Computed values

1. Sb(SeO$_{3}$)$_{2}$ (R3): r2SCAN+rVV10 interband ε2 (3 eV) 3.1, interband ε2 (5 eV) 2.5
2. Ba$_{2}$PdAu$_{2}$ (C2/m): DFT (r2SCAN) unscreened plasma energy of free electrons 2.88 eV, least unscreened plasma energy over polarisations 2.43 eV, lowest plasmon 7.55 eV, plasmonic quality −ε1/ε2 at 633 nm 0.01, sunlight absorbed by an opaque piece 54 %, daylight through a 10 nm film 44 %
3. Pt4InB (C2/c): DFT (r2SCAN) volume 15.1 Å³/atom
4. BiHgTeI (P3m1): r2SCAN shifted to the HSE06 gap + SOC refractive index at 589 nm (across c) 3.76, refractive index at 589 nm (along c) 4.21